DFT results

Calculations on Hf3Mn4Al in R-3m with DFT (PBEsol) yield a c13 of 119.0 GPa, a c33 of 252.4 GPa, a c44 of 75.74 GPa, a maximum local spin moment of 1.447 Bohr magnetons, a Poisson's ratio (Hill) of 0.309 and a polycrystalline longitudinal elastic wave velocity v_l of 4.835 km s⁻¹. Calculations on uranium boron carbide (UBC) in Cmcm with r2SCAN+D3(BJ)+SOC yield a DOS near E_F (about ±0.2 eV) of 1.365 states/eV per atom.